{"compound": "sulfur–niobium neutral-atom pair in isolation", "system": "lowest-energy state found, classical scattering from the repulsive branch, as a function of c.m. collision energy", "method": "scalar-relativistic MP2", "remark": "not checked against measurements", "momentum transfer cross-section σmt at a collision energy of 100 eV [Å²]": 3.87, "momentum transfer cross-section σmt at a collision energy of 300 eV [Å²]": 2.37, "momentum transfer cross-section σmt at a collision energy of 1000 eV [Å²]": 1.17, "momentum transfer cross-section σmt at a collision energy of 3000 eV [Å²]": 0.562}
{"compound": "CH3CH(CH3)O* + N2H4* -> CH3CH(CH3)OH* + NH2NH* on N/Ti-terminated TiN (100)", "method": "harmonic transition-state theory on RPBE//rev-vdW-DF2", "lg(k_rev/s⁻¹) at 300 °C, site-normalised, unit coverages": 12.2}
{"compound": "H diffusion into the Al/Ni-terminated NiAl(110) surface", "system": "θ_H = 1.4 atoms/nm², lowest surface minimum → lowest subsurface minimum ≤ 2.15 Å deep, tunneling excluded", "method": "BEEF-vdW + harmonic transition-state theory on rescaled rev-vdW-DF2 geometries and vibrations", "remark": "not checked against measurements", "base-10 logarithm of the rate constant in s⁻¹ at 200 °C": -0.7, "base-10 logarithm of the rate constant in s⁻¹ at 300 °C": 1.7, "base-10 logarithm of the rate constant in s⁻¹ at 400 °C": 3.4}
{"compound": "substitutional Se on the Mo site in freestanding 2H-MoSe2 monolayer", "method": "rev-vdW-DF2", "lowest-energy charge state for a mid-gap Fermi level [e]": 0.00}
{"compound": "2H-MoSe2:Nb (P63/mmc, 12.5% Mo-site substitution, [Nb] = 2.0×10²¹ cm⁻³)", "system": "bulk layered material, ordered neutral dopants, lattice constants fixed at pristine r2SCAN+rVV10 values, SOC neglected", "method": "TASK on r²SCAN+rVV10 geometries", "remark": "the same calculation in HSE06 missed its lab check", "theoretical energy gap change of the dopant-free host with an equal number of holes in a homogeneous neutralizing background [eV]": 0.012}
{"compound": "methylated amorphous SiO2 (a model of SiOCH), with 2.8 Si-CH3 and 1.4 OH per nm²", "system": "phenol adsorbed, 1.45 nm² cell", "method": "transition-state theory on optB88-vdW//r²SCAN+rVV10", "remark": "not checked against measurements; one patch of a glass that a learned potential made; the slab may have a lower form", "molecular desorption activation energy from the local Arrhenius slope at 250 °C [eV]": 0.91, "log10(k_des/s⁻¹) for molecular desorption at 150 °C": 6.6, "log10(k_des/s⁻¹) for molecular desorption at 250 °C": 8.7, "log10(k_des/s⁻¹) for molecular desorption at 350 °C": 10.1, "log10(k_des/s⁻¹) for molecular desorption at 450 °C": 11.1}
{"compound": "the reaction ZrBr3* → ZrBr2* + Br* on Si-terminated ZrSi2(021) (axes c < a < b)", "method": "r²SCAN+rVV10//rev-vdW-DF2", "remark": "the same calculation in rev-vdW-DF2 missed its lab check", "energy barrier for the surface reaction from the adsorbed initial state [eV]": 0.77}
{"compound": "pristine GaAs (110) facet", "system": "surface As atom (bonded to 3 Ga, and to Hf of the adsorbate; 0.3 Å below the adsorbate-free surface's top heavy atom) beside the adsorbed product of the step HfCl4 → HfCl3* + Cl*, 0.74 nm⁻² coverage", "method": "HSE06 ΔSCF on r²SCAN+rVV10 geometries", "remark": "its lab check passed, but had no case like this; its calibration, in a metal, may not carry over; the product may have lower forms", "As 3d5/2 BE (vs. E_vac of the adsorbate-free surface, one-point calibration to experiment) [eV]": 45.98}
{"compound": "CNCNC adsorbed on Ni(111)", "method": "rev-vdW-DF2", "remark": "this method missed its lab check", "formation energy relative to CH4(g), NH3(g) and H2(g) [eV]": 6.74}
{"compound": "freestanding (100)-oriented monoclinic Hf0.5Zr0.5O2 (P21/c) thin film with a thickness of 6 cation layers", "system": "Hf/Zr alternating plane by plane, after adsorption of 2 NH3 per side per 27 Å² cell", "method": "PBEsol on r²SCAN+rVV10 geometries", "remark": "not checked against measurements", "surface formation energy (mean of both faces, relative to the crystal and free NH3 at 0 K) [J/m²]": 0.35, "formation energy relative to monoclinic P21/c bulk and gas-phase NH3 at 0 K [meV per cation]": 99.2, "adsorption energy per NH3 relative to the bare film (negative if favorable) [eV]": -1.155}
{"compound": "1.5 HCl/nm² adsorbed on hydroxylated monoclinic ZrO2(-111) with an initial bridging-OH coverage of 4.5 nm⁻²", "system": "cell area 1.33 nm²", "method": "r²SCAN+rVV10", "remark": "a rebuilt layer, which a real surface needn't reach", "mean net atomic charge (Bader) before modification, surface Zr that gains 1 added Cl neighbors [e]": 2.67, "mean Bader charge of surface Zr bonded to 1 added Cl, after modification [e]": 2.65, "average backbond length to O before the modification for surface Zr bound to 1 of the added Cl (intact backbonds only) [Å]": 2.177, "avg. Zr-O back bond length, modified surface, intact bonds, surface Zr with 1 added Cl [Å]": 2.160}
{"compound": "w-AlN with 6.25% Hf and 2.08% compensating vacancies on the cation sublattice", "system": "(0001) film, +2% biaxial strain, one Al44Hf3N48 SQS", "method": "DFT (LDA)", "remark": "not checked against measurements", "a lattice parameter [Å]": 3.185, "unit-cell parameter c [Å]": 4.882}
{"compound": "ordered Ge0.25Si0.75", "space_group": "P-4m2", "system": "Pt at an interstitial site, alloy with an ordered atomic arrangement", "method": "hybrid DFT (HSE06)", "remark": "this charge state isn't settled", "shortest Pt–Si bond length, q = +1 [Å]": 2.34, "shortest Pt–Si bond length, q = 0 [Å]": 2.35}
{"compound": "one Sr atom on free-standing pristine monolayer 1T-SnS2", "system": "at its deepest site", "method": "r²SCAN+rVV10", "perpendicular distance from the mid-plane of the sheet [Å]": 0.70, "Sr Bader charge [e]": 1.50, "μ_Sr (Hirshfeld) [μB]": 0.00, "net spin magnetization [μB]": 0, "nearest-neighbor Sr–S distance [Å]": 2.77}
{"compound": "wurtzite GaN with charge-compensating vacancies on 4.17% of cation sites and 4.17% of N sites", "system": "no external stress, supercell composition Ga46N46", "method": "hybrid DFT (HSE06)", "remark": "the same calculation in r2SCAN+rVV10 missed its lab check", "high-frequency relative permittivity ε∞ perpendicular to c": 5.07, "out-of-plane optical dielectric constant (parallel to c)": 5.13}
{"compound": "SiH4 adsorbed on fluorinated rutile GeO2(110), with 5.6 terminal F and 5.6 bridging F per nm²", "system": "coverage 0.93 per nm², reacted: split into SiH2F2 (with F2 from the surface, unbound) and H2 (unbound), 2 Si-H bonds opened and 1 H-H bond formed", "method": "RPBE-D3//r²SCAN+rVV10", "remark": "not checked against measurements; electrons probably enter the slab's conduction band, so it's sensitive to the cell and method; depends on the slab's thickness; other products may be lower", "reactive chemisorption energy, gas-phase reference (negative = exothermic) [eV]": -1.13}
{"compound": "Cl on O's site in amorphous In-Ga-Zn oxide (In:Ga:Zn = 3:1:1)", "system": "at an O site originally bonded to Zn at 1.96 Å, Zn at 2.06 Å, In at 2.08 Å, Zn at 2.14 Å, Fermi level at the conduction band minimum, against ½Cl2 and ½O2", "method": "DFT (r2SCAN)", "remark": "a learned potential made the glass; not checked against measurements; one site in one model; the ion has left its site, so it's more like an interstitial near a neutral vacancy; in a larger cell the conduction band may take its electrons", "energy of formation for charge state -1 [eV]": 2.84}
{"compound": "WC", "space_group": "P-6m2", "system": "isolated 1.85 nm thick (0001) slab, 13-atomic-layer slab, W termination on both surfaces, 300 K, current ∥ [1-100]", "method": "PBEsol + non-self-consistent spin-orbit coupling on rescaled r²SCAN geometries", "remark": "not checked against measurements", "ballistic conductance per unit width [G₀/nm]": 8.86, "ballistic Landauer conductance per cross-sectional area G/A [×10¹⁵ S/m²]": 0.374, "bulk-normalized ballistic conductance per area": 1.26, "relative conductivity σ/σ_bulk (constant-τ approximation, same τ for both)": 1.25}
{"compound": "InGaZnO4 in the amorphous state", "system": "In atom (neighbours O at 2.10, 2.11, 2.13, 2.16 and 2.35 Å; nearest metal Ga at 3.27 Å; 2.56 Å from the defect) at an O vacancy (charge +2; the missing O was bonded to 3 In and 1 Ga; nearest metals In at 2.2 Å, Ga at 2.4 Å, In at 2.4 Å, In at 2.6 Å and Ga at 3.4 Å)", "method": "r²SCAN ΔSCF", "remark": "not checked against measurements; a learned potential made the glass; without the cell's charged background, about 0.2 eV higher per unit of positive charge", "core-electron binding energy shift ΔCEBE of In 3d from the In mean in the defect-free film [eV]": 0.74}
{"compound": "amorphous WO3, OH coverage 4.1 nm⁻² (native WOx model)", "system": "reaction O-H* + Ru(EtCp)2 → O-Ru(EtCp)* + EtCpH (Ru(EtCp)2 = bis(ethylcyclopentadienyl)ruthenium) at a full inhibitor layer of trimethoxy(propyl)silane (bound by Si(nPr)(OMe)3 + H* → SiC5H13O2* + CH4O; 2.0 per nm²), supercell area of 1.46 nm²", "method": "r²SCAN+rVV10", "remark": "not checked against measurements; a surface atom is drawn up, over an unknown barrier; one patch of a glass that a learned potential made", "E(adsorbed products) − E(separated reactants) [eV]": 2.38, "reaction energy between isolated reactants and isolated products [eV]": 2.56}
{"compound": "AlF adsorbed on Rh(211)", "method": "r²SCAN+rVV10//rev-vdW-DF2", "remark": "the same calculation in rev-vdW-DF2 missed its lab check; the slab's lower magnetic state isn't used", "adsorbate binding energy (negative = attractive) [eV]": -4.48, "formation energy referenced to solid Al and gas-phase HF and H2 [eV]": -4.03}
{"compound": "free-standing (0001)-cut membrane of corundum-structured Al2O3 (R-3c) comprising 8 cationic layers", "system": "top and bottom surfaces each with 2 H2O added per 20 Å², Miller indices of the 4.8 × 4.8 × 13.0 Å cell", "method": "r²SCAN+rVV10", "remark": "not checked against measurements", "avg. bond length of surface O (CN = 3) [Å]": 1.80, "average Bader charge on surface O atoms bonded to 3 cations [e]": -1.65, "average metal–OH bond length of surface μ_1-OH [Å]": 1.75, "mean Bader charge qB of surface OH ligands bound to 1 metal centre [e]": -0.80, "average M–OH bond length for surface OH coordinated to 3 cations [Å]": 1.93, "average Bader charge of surface OH bonded to 3 cations [e]": -0.90}
{"compound": "loss of one H atom from adsorbed CH3C(C)CHC(C)CH3 to the Ru(0001) surface, leaving CH3C(C)CHC(C)CH2* and H*", "method": "rev-vdW-DF2", "remark": "not checked against measurements", "reaction energy E_rxn, non-interacting separate adsorbates [eV]": 0.09}
{"compound": "wurtzite AlN containing 25 at.% scandium relative to total cations", "system": "fully relaxed, single Al36Sc12N48 SQS", "method": "HSE06 on r²SCAN+rVV10 geometries", "remark": "this method missed its lab check", "theoretical VBM–CBM gap (counting any defect levels) [eV]": 4.81}
{"compound": "ZrBe5", "space_group": "P6/mmm", "system": "r2SCAN structure", "method": "r²SCAN+SOC + Boltzmann transport with a constant mean free path", "remark": "the same calculation in r2SCAN missed its lab check", "ordinary low-field Hall coefficient RH for B ∥ a at 295 K (negative for electrons) [×10⁻¹⁰ m³/C]": 6.80, "RH (ordinary, B → 0, B ∥ c, T = 295 K, negative if electron-like) [×10⁻¹⁰ m³/C]": 8.34, "orientation-averaged normal Hall coefficient at 295 K (low field, negative for n-type conduction) [×10⁻¹⁰ m³/C]": 7.31}
{"compound": "O2 adsorbed on Ni/Si-terminated NiSi(111)", "method": "detailed balance with unit sticking on r²SCAN+rVV10//rev-vdW-DF2", "remark": "the same calculation in rev-vdW-DF2 missed its lab check on binding energies", "log10 of the desorption rate constant in s⁻¹ at 200 °C": -16.7, "log10 of the desorption rate constant in s⁻¹ at 300 °C": -11.0, "log10 of the desorption rate constant in s⁻¹ at 400 °C": -6.9}
{"compound": "AlN", "system": "H at an interstitial site adjacent to a missing Al atom, charge -1, spin 1/2, about Cs symmetry, nucleus: Al with 4 N at 1.89 to 1.91 Å, 2.8 Å from the atom with the most spin", "method": "DD-PBE0 on HSE06 geometries", "aluminum-27 nuclear quadrupole coupling eQV_zz/h [MHz]": 2.36, "N↑ − N↓ in the atom's Voronoi cell [electrons]": -0.002}
{"compound": "RhSi", "space_group": "P213", "system": "unsupported Ø 0.64 nm nanowire with [111] axial orientation, made, wire stoichiometry Rh10Si10, 20 atoms in the 1D unit cell", "method": "DFT (r2SCAN)", "Fermi-level density of states D(EF) after broadening (EF lying in the energy gap) [states/(eV atom)]": 0.0834}
{"compound": "interstitial hydrogen in amorphous indium gallium zinc oxide (In:Ga:Zn = 5:1:3)", "system": "168-atom supercell, sample 1", "method": "DFT (r2SCAN)", "remark": "a learned potential made the glass; not checked against measurements", "average energy across every O site relative to the most stable form found, +1 charge state [eV]": 0.82, "spread (standard deviation) of the site energies over all O sites, charge state +1 [eV]": 0.37}
{"compound": "reaction Pt(cyclo[CCHCHCHCH])(CH3)3* → Pt(CH3)3* + cyclo[CCHCHCHCH]* on Si-terminated PtSi(011) (axes b < a < c)", "method": "r²SCAN+rVV10//rev-vdW-DF2", "remark": "this method puts whole depositions too far uphill", "reaction energy E_rxn, non-interacting separate adsorbates [eV]": -0.53}
{"compound": "dimer-reconstructed Si(100)-(2×1) surface with each dimer atom capped by one Cl", "system": "etch step (*Si)SiCl3 + Cl(g) → *Si• + SiCl4(g) (Cl• breaking the last Si-Si back bond; once the site has reacted with 2 Cl2), cell area 1.18 nm²", "method": "RPBE//r²SCAN+rVV10", "remark": "not checked against measurements; includes the strain of a crowded layer; its electronic state is in doubt", "desorption energy of the gaseous reaction product [eV]": -0.19}
{"compound": "non-crystalline In–Ga–Zn oxide with [In]:[Ga]:[Zn] = 4:2:3", "system": "O atom (bonded to 2 In and 1 Ga; 3.19 Å from the defect) at an O vacancy holding two H (charge 0; as two H on metals; the missing O was bonded to 2 In and 2 Ga; nearest metals Ga at 1.7 Å, Ga at 2.2 Å, In at 2.4 Å, In at 2.4 Å and Zn at 3.6 Å)", "method": "LAK on r²SCAN geometries", "remark": "such values missed their lab check; a learned potential made the glass", "C_Q (e²qQ/h) of ¹⁷O [MHz]": 4.78}